DFT (PBEsol) gives the (112̄0) face of strontium cadmium fluoride (SrCdF₄) (space group R3̄m) (film thickness 5.9 Å) an average nearest-neighbour interatomic distance of 2.306 Å, a z_max − z_min of the slab's atomic positions of 4.077 Å and a shortest interatomic contact of 2.237 Å.
DFT (PBEsol) predicts that the (001) face of TaSb₂ (tantalum diantimonide) (space group C2/m) (film thickness 21.4 Å) has an average nearest-neighbour interatomic distance of 2.825 Å, a z_max − z_min of the slab's atomic positions of 19.79 Å and a shortest interatomic contact of 2.782 Å.
DFT (PBE) predicts that a sheet of In4Al3GaSe4Te4 has an average nearest-neighbour interatomic distance of 2.642 Å, a distance between the outermost atomic planes of 5.249 Å, a cell parameter a of 8.141 Å, a Ga–neighbour distance averaged over the 4 closest atoms of 2.641 Å and an Al–neighbour distance averaged over the 4 closest atoms of 2.580 Å.
DFT (PBE) gives a two-dimensional crystal of tin rhodium vanadium telluride (Sn₂RhVTe₆) an average nearest-neighbour interatomic distance of 2.743 Å, a distance between the outermost atomic planes of 3.450 Å, a cell parameter a of 7.051 Å and a Sn–neighbour distance averaged over the 4 closest atoms of 2.820 Å.
DFT (PBE) gives the (100) surface of NiCu2 (space group C2/m) (3.8 Å film) an average nearest-neighbour interatomic distance of 2.414 Å, a z_max − z_min of the slab's atomic positions of 2.172 Å and a shortest interatomic contact of 2.271 Å.
DFT-LDA gives the (001) face of PdAs₂ (palladium diarsenide) (space group C2/c) (film thickness 8.0 Å) an average nearest-neighbour interatomic distance of 2.429 Å, a z_max − z_min of the slab's atomic positions of 6.334 Å and a shortest interatomic contact of 2.377 Å.
DFT (PBEsol) predicts that a (001)-oriented film of ZrO₂ (zirconia) (ca. 8 Å thick, outermost zirconium exchanged for tin) has an average nearest-neighbour interatomic distance of 2.012 Å, a distance between the outermost atomic planes of 6.470 Å and a minimum distance d_min from a substitution site to any atom in the rest of the slab of 1.945 Å.
DFT (PBE) gives the (110) face of titanium vanadium silicide (TiVSi₄) (space group F222) (film thickness 6.1 Å) an average nearest-neighbour interatomic distance of 2.456 Å, a z_max − z_min of the slab's atomic positions of 5.227 Å and a shortest interatomic contact of 2.429 Å.
DFT (PBEsol) predicts that the (112̄0) face of calcium thallium scandium nitride (CaTlScN₂) (space group R3m) (film thickness 6.8 Å) has an average nearest-neighbour interatomic distance of 2.141 Å, a z_max − z_min of the slab's atomic positions of 5.626 Å and a shortest interatomic contact of 1.931 Å.
DFT-LDA gives a (110)-oriented face-centered cubic ruthenium surface (film thickness 13.2 Å) an average nearest-neighbour interatomic distance of 2.577 Å, a z_max − z_min of the slab's atomic positions of 11.66 Å and a shortest interatomic contact of 2.515 Å.
r2SCAN+D3(BJ) gives a two-dimensional crystal of tin platinum sulfide (SnPt₂S₆) (space group P3̄1m) (2 monolayers) an average nearest-neighbour interatomic distance of 2.408 Å, a distance between the outermost atomic planes of 8.361 Å and an average interlayer spacing of 5.727 Å.
DFT (PBEsol) gives the (11-20) surface of AuCuSn2 (space group P-3m1) (6.3 Å film) an average nearest-neighbour interatomic distance of 2.648 Å, a z_max − z_min of the slab's atomic positions of 4.214 Å and a shortest interatomic contact of 2.615 Å.
DFT (PBEsol) gives the (010) surface of Bi3SbSe3Te3 (space group Cm) (4.2 Å film) an average nearest-neighbour interatomic distance of 2.700 Å, a z_max − z_min of the slab's atomic positions of 4.324 Å and a shortest interatomic contact of 2.534 Å.
DFT (PBE) predicts that a (110)-oriented intermetallic Fe₂CoPd surface (space group P4/mmm) (film thickness 3.9 Å) has an average nearest-neighbour interatomic distance of 2.411 Å, a z_max − z_min of the slab's atomic positions of 1.962 Å and a shortest interatomic contact of 2.331 Å.
DFT (PBEsol) gives a (010)-oriented Ga₃PAs₂ surface (space group Imm2) (film thickness 17.8 Å) an average nearest-neighbour interatomic distance of 2.384 Å, a z_max − z_min of the slab's atomic positions of 16.27 Å and a shortest interatomic contact of 2.328 Å.
DFT (PBE) gives a (112̄0)-oriented WC-type niobium nitride surface (space group P6̄m2) (film thickness 7.4 Å) an average nearest-neighbour interatomic distance of 2.148 Å, a z_max − z_min of the slab's atomic positions of 5.727 Å and a shortest interatomic contact of 2.057 Å.
DFT (PBEsol) predicts that a (101̄0)-oriented film of AlN (aluminum nitride) (ca. 8 Å thick, outermost aluminum exchanged for scandium) has an average nearest-neighbour interatomic distance of 1.899 Å, a distance between the outermost atomic planes of 6.618 Å and a minimum distance d_min from a substitution site to any atom in the rest of the slab of 1.991 Å.
DFT (PBE) predicts that a (100)-oriented Al₃B₂P₅ surface (space group Imm2) (film thickness 5.4 Å) has an average nearest-neighbour interatomic distance of 2.118 Å, a z_max − z_min of the slab's atomic positions of 4.366 Å and a shortest interatomic contact of 1.920 Å.
DFT (PBEsol) predicts that a (110)-oriented intermetallic CoCu₃ surface (space group P4/mmm) (film thickness 5.2 Å) has an average nearest-neighbour interatomic distance of 2.448 Å, a z_max − z_min of the slab's atomic positions of 3.557 Å and a shortest interatomic contact of 2.359 Å.
DFT (PBEsol) predicts that the (010) face of gallium aluminum nitride (Ga₃AlN₄) (space group Cm) (film thickness 6.3 Å) has an average nearest-neighbour interatomic distance of 1.857 Å, a z_max − z_min of the slab's atomic positions of 4.860 Å and a shortest interatomic contact of 1.793 Å.
DFT (PBE) gives a (001)-oriented FeSi-type osmium monosilicide surface (film thickness 4.8 Å) an average nearest-neighbour interatomic distance of 2.445 Å, a z_max − z_min of the slab's atomic positions of 3.380 Å and a shortest interatomic contact of 2.413 Å.
DFT (PBE) gives a (010)-oriented orthorhombic lanthanum tantalate surface (film thickness 22.5 Å) an average nearest-neighbour interatomic distance of 2.037 Å, a z_max − z_min of the slab's atomic positions of 20.70 Å and a shortest interatomic contact of 1.881 Å.
DFT (PBEsol) predicts that the (101̄1) face of barium cadmium antimonide (BaCd₂Sb₂) (space group P3̄m1) (film thickness 11.0 Å) has an average nearest-neighbour interatomic distance of 2.940 Å, a z_max − z_min of the slab's atomic positions of 8.005 Å and a shortest interatomic contact of 2.762 Å.
DFT (PBEsol) predicts that a (101) film of CoSn2 (about 8 Å thick, with Si for the outermost Sn) has an average nearest-neighbour interatomic distance of 2.453 Å, a distance between the outermost atomic planes of 6.037 Å and a minimum distance d_min from a substitution site to any atom in the rest of the slab of 2.321 Å.
r2SCAN meta-GGA predicts that the (112̄0) face of magnesium zinc oxide (MgZnO₂) (space group R3m) (film thickness 8.1 Å) has an average nearest-neighbour interatomic distance of 1.917 Å, a z_max − z_min of the slab's atomic positions of 6.445 Å and a shortest interatomic contact of 1.847 Å.
r2SCAN meta-GGA gives a (101̄0)-oriented intermetallic LaPtIn surface (space group P6̄2m) (film thickness 13.2 Å) an average nearest-neighbour interatomic distance of 2.900 Å, a z_max − z_min of the slab's atomic positions of 11.78 Å and a shortest interatomic contact of 2.784 Å.
DFT (PBEsol) predicts that a (010)-oriented film of titanium platinum silicide (TiPtSi₂) (around 11 Å in thickness, indices relative to the ordered structure's axes, outermost Si exchanged for Ge) has an average nearest-neighbour interatomic distance of 2.510 Å, a distance between the outermost atomic planes of 10.23 Å and a minimum distance d_min from a substitution site to any atom in the rest of the slab of 2.609 Å.
DFT (PBEsol) predicts that the (100) surface of CeNi2Ge2 (space group I4/mmm) (8.2 Å film) has an average nearest-neighbour interatomic distance of 2.434 Å, a z_max − z_min of the slab's atomic positions of 6.599 Å and a shortest interatomic contact of 2.323 Å.
DFT-LDA gives a two-dimensional crystal of Sn₈TeS₃Se₄ an average nearest-neighbour interatomic distance of 2.653 Å, a distance between the outermost atomic planes of 3.113 Å, a cell parameter a of 8.341 Å, an average distance from S to the nearest atom of 2.545 Å and an average distance from Te to the nearest atom of 2.893 Å.
r2SCAN meta-GGA gives a (001)-oriented rock-salt yttrium arsenide surface (film thickness 17.2 Å) an average nearest-neighbour interatomic distance of 2.882 Å, a z_max − z_min of the slab's atomic positions of 14.67 Å and a shortest interatomic contact of 2.823 Å.
DFT-LDA predicts that the (101̄0) face of sudburyite (palladium antimonide) (space group P6₃/mmc) (film thickness 3.5 Å) has an average nearest-neighbour interatomic distance of 2.630 Å, a z_max − z_min of the slab's atomic positions of 1.875 Å and a shortest interatomic contact of 2.630 Å.
DFT (PBE) gives the (11-20) surface of HfMoCN (space group P3m1) (9.0 Å film) an average nearest-neighbour interatomic distance of 2.120 Å, a z_max − z_min of the slab's atomic positions of 7.664 Å and a shortest interatomic contact of 1.991 Å.